DFT results

Formula	Space group	Method	Result	experiment
intermetallic RhPtAl2	P4/mmm	r²SCAN	D_calc 10.57 g cm⁻³; atomisation energy per atom 5.64 eV/atom; density of states at the Fermi energy 0.388 per eV per atom	-
β-PtZr	-	r²SCAN	D_calc 12.74 g cm⁻³; formation energy with respect to competing phases 231 meV atom⁻¹; atomisation energy per atom 6.66 eV/atom; density of states at the Fermi energy 0.94 per eV per atom	-
cesium tantalum sulfide (CsTa3S6)	P-62m	r²SCAN+rVV10	D_calc 5.67 g cm⁻³; formation energy with respect to competing phases -51 meV atom⁻¹; atomisation energy per atom 5.82 eV/atom; density of states at the Fermi energy 0.44 per eV per atom	-
LaB3O6 (lanthanum metaborate)	P63	r²SCAN	D_calc 4.91 g cm⁻³; formation energy with respect to competing phases 128 meV atom⁻¹; atomisation energy per atom 6.81 eV/atom	LaB3O6 (C2/c): density = 4.2 g/cm³ (single crystal, X-ray density, X-ray diffraction)
intermetallic Sc2Co3Ni	R-3m	r²SCAN	D_calc 6.59 g cm⁻³; formation energy with respect to competing phases -13 meV atom⁻¹; atomisation energy per atom 4.82 eV/atom; density of states at the Fermi energy 0.43 per eV per atom	-
FeVO5P	C2/c	r²SCAN+U	D_calc 4.04 g cm⁻³	-
intermetallic TiVNiAl7	I4/mmm	r²SCAN	D_calc 3.99 g cm⁻³; formation energy with respect to competing phases 35 meV atom⁻¹; atomisation energy per atom 4.33 eV/atom; density of states at the Fermi energy 0.52 per eV per atom	-
potassium sodium chromium fluoride (K2NaCrF6)	P4/mmm	r²SCAN+U	D_calc 3.15 g cm⁻³; formation energy with respect to competing phases 78 meV atom⁻¹	-
MgLi2GeS4	Pmn21	r²SCAN	D_calc 2.39 g cm⁻³; formation energy with respect to competing phases -12 meV atom⁻¹; atomisation energy per atom 3.77 eV/atom	-
LiReN2	R3m	r²SCAN	D_calc 9.98 g cm⁻³; formation energy with respect to competing phases -235 meV atom⁻¹; atomisation energy per atom 5.34 eV/atom	-
mercury molybdenum fluoride (HgMoF3)	Pm-3m	r²SCAN+U	D_calc 7.69 g cm⁻³; formation energy with respect to competing phases 223 meV atom⁻¹	-
potassium manganese bromide (K3MnBr5)	P63/mcm	r²SCAN+U+rVV10	D_calc 3.54 g cm⁻³; formation energy with respect to competing phases 57 meV atom⁻¹	-
manganese oxide (Mn16O31)	Cm	r²SCAN+U	D_calc 4.71 g cm⁻³; formation energy with respect to competing phases 58 meV atom⁻¹	-
vanadium technetium chloride (VTcCl6)	P-31m	r²SCAN+U+rVV10	D_calc 3.15 g cm⁻³; formation energy with respect to competing phases -35 meV atom⁻¹	-
rubidium iron scandium fluoride (RbFeScF6)	I-4m2	r²SCAN	D_calc 3.60 g cm⁻³; formation energy with respect to competing phases 44 meV atom⁻¹; atomisation energy per atom 5.00 eV/atom	-
Mo2Ag6O7ClF3	P3m1	r²SCAN	D_calc 6.11 g cm⁻³; formation energy with respect to competing phases -14 meV atom⁻¹; atomisation energy per atom 4.15 eV/atom	-
copper technetium oxide (CuTcO4)	R3	r²SCAN	D_calc 3.01 g cm⁻³; formation energy with respect to competing phases 89 meV atom⁻¹; atomisation energy per atom 4.78 eV/atom	-
MnI2·2H2O	C2/m	r²SCAN+U+rVV10	D_calc 3.66 g cm⁻³; formation energy with respect to competing phases -8 meV atom⁻¹	-
cesium rubidium iodide (Cs2RbI3)	I4/mmm	r²SCAN	D_calc 3.59 g cm⁻³; formation energy with respect to competing phases 10 meV atom⁻¹; atomisation energy per atom 2.73 eV/atom	-
rocksalt lanthanum phosphide	Fm-3m	r²SCAN	D_calc 5.04 g cm⁻³; atomisation energy per atom 5.48 eV/atom	density = 5.22 g/cm³, cohesive energy = 1050 kJ/mol, or 5.441 eV per atom (heats of formation)
H2TeO4 (metatelluric acid)	P21/c	r²SCAN+rVV10	D_calc 4.87 g cm⁻³; formation energy with respect to competing phases -5 meV atom⁻¹; atomisation energy per atom 3.71 eV/atom	-
magnesium tantalum hydride (MgTa4H6)	P-1	r²SCAN	D_calc 11.92 g cm⁻³; atomisation energy per atom 4.52 eV/atom; density of states at the Fermi energy 0.127 per eV per atom	-
intermetallic TiCu4	Pnma	r²SCAN	D_calc 8.13 g cm⁻³; formation energy with respect to competing phases -12 meV atom⁻¹; atomisation energy per atom 4.14 eV/atom; density of states at the Fermi energy 0.46 per eV per atom	-
lutetium magnesium hydride (Lu3MgH6)	P-3m1	r²SCAN	D_calc 7.81 g cm⁻³; formation energy with respect to competing phases 37 meV atom⁻¹; atomisation energy per atom 3.52 eV/atom; density of states at the Fermi energy 0.18 per eV per atom	-
Cd5Hg2S6Cl2	Imm2	r²SCAN+rVV10	D_calc 5.22 g cm⁻³; atomisation energy per atom 2.65 eV/atom	-
CoO(OH) (cobalt oxyhydroxide)	P212121	r²SCAN	D_calc 5.62 g cm⁻³; formation energy with respect to competing phases 15 meV atom⁻¹; atomisation energy per atom 4.42 eV/atom	CoO(OH) (NaHF2 type, R-3m): density = 4.92 g/cm³ (X-ray density, X-ray powder diffraction)
Cs3TlTeS	P-1	optB86b-vdW	D_calc 5.15 g cm⁻³; formation energy with respect to competing phases 21 meV atom⁻¹	-
barium zinc germanide (BaZnGe)	P4/nmm	r²SCAN	D_calc 5.76 g cm⁻³; formation energy with respect to competing phases 52 meV atom⁻¹; atomisation energy per atom 3.01 eV/atom; density of states at the Fermi energy 0.12 per eV per atom	-
ScSiTe3	R-3	r²SCAN+rVV10	D_calc 4.96 g cm⁻³; formation energy with respect to competing phases -47 meV atom⁻¹; atomisation energy per atom 4.11 eV/atom	-
cubic LaCoO3	Pm-3m	GGA-PBE	D_calc 7.26 g cm⁻³; formation energy with respect to competing phases 51 meV atom⁻¹; atomisation energy per atom 5.90 eV/atom; density of states at the Fermi energy 1.06 per eV per atom	LaCoO3 (perovskite, R-3c): density = 7.3 g/cm³ (from unit-cell volume)
Th2CuGa6	Fm-3m	r²SCAN	D_calc 8.90 g cm⁻³; formation energy with respect to competing phases 73 meV atom⁻¹; atomisation energy per atom 4.11 eV/atom; density of states at the Fermi energy 0.40 per eV per atom	-
AuNaCO3	Pnma	r²SCAN	D_calc 5.70 g cm⁻³; formation energy with respect to competing phases 10 meV atom⁻¹; atomisation energy per atom 4.73 eV/atom	-